DFT results

## Sr4Pt3Ag (Pmm2)
DFT-r2SCAN results
mean interband ε2 from 800 to 2500 nm: 12

## YPt5Al2 (I4/mmm)
DFT-r2SCAN results
mean interband ε2 from 800 to 2500 nm: 25